DFT results

Calculations on a Ga$_{\mathrm{N}}$ center in wurtzite GaN (charge 0, spin 1, about C3v symmetry, nucleus: Ga with 3 N at 1.96 to 1.97 Å and 1 Ga at 2.22 Å, 2.22 Å from the atom with the most spin) with HSE06 hybrid DFT (remark: the isotropic part lacks core polarization) yield a gallium-69 hyperfine parameter along the principal axis of weakest coupling of -76.8 MHz, a ⁶⁹Ga A-tensor eigenvalue of intermediate magnitude of -76.8 MHz and a ⁶⁹Ga A-tensor eigenvalue of largest magnitude of -81.0 MHz.